Calculated properties

Crystal, Symmetry, measured, Functional, Shear modulus μ [GPa], Tensile modulus [GPa], Poisson's ratio (μ), Theoretical density [g cm⁻³], Bulk modulus (K) [GPa], A^U
Mg3 Ru1 Sc4, P4/mmm, -, DFT (r2SCAN), 36.7, 92.0, 0.25, 3.37, 59.8, 1.9
SrLaAgTe3, P21/m, -, r²SCAN+rVV10, 18.0, 46.5, 0.29, 5.89, 36.4, 0.81
F2 H1 Li1, R3̄m, density 2.22 g/cm³, DFT (r2SCAN), 18.5, 49.9, 0.35, 2.30, 49.2, 9.5
F9 O3 V4, P1, -, r²SCAN+U, 45.0, 90.1, 0.00, 3.51, 23.9, 2.8
Mn1 Zr8, I4/mmm, -, DFT (r2SCAN), 30.5, 81.8, 0.34, 6.43, 86.6, 2.4
Co2 Ni1 Rh1, I4̄m2, -, DFT (r2SCAN), 94.4, 248, 0.31, 9.92, 220, 1.2
B1 In2 O1 Sc6, Fm3̄m, -, DFT (r2SCAN), 75.1, 178, 0.19, 4.64, 94.5, 0.00
C1 N1 O2 Y4, I4/mmm, -, DFT (r2SCAN), 116, 280, 0.20, 5.85, 157, 0.04